Calculated properties

One impact of a neutral 25 eV Xe atom on bare W(110) (incident along the normal, on a line that passes 0.87 Å from W at the top and 0.84 Å from W 2.1 Å below the top, slab at 0 K) was studied in r2SCAN molecular dynamics (remark: one trajectory, not a mean), where its greatest depth of the Xe (below the host's highest atom, negative above it) equals -1.29 Å, its closest approach of the projectile to any W atom equals 1.88 Å and its greatest recoil energy of any of the slab's W atoms equals 11.92 eV.